First-principles data

- gaseous ZrHCl, name: chlorohydridozirconium: binary-encounter-Bethe (BEB) theory on G0W0 levels//ωB97X-D3(BJ) (remark: not checked against measurements) electron-impact ionisation rate coefficient for Maxwellian electrons at kT = 2 eV 9.5e-16 m³/s, electron-impact ionisation rate coefficient for Maxwellian electrons at kT = 3 eV 5.2e-15 m³/s, electron-impact ionisation rate coefficient for Maxwellian electrons at kT = 5 eV 2.4e-14 m³/s, electron-impact ionisation rate coefficient for Maxwellian electrons at kT = 10 eV 9.5e-14 m³/s